r2SCAN+rVV10 run on vacancy of Pd in free-standing monolayer PdSe2 (pentagonal) (remark: such values missed their lab check) finished: (−/2−) defect level above the top of the valence band = 2.14 eV, (−/2−) defect level below the bottom of the conduction band = -0.53 eV, absolute (-1/-2) transition level (vacuum level = 0) = -3.48 eV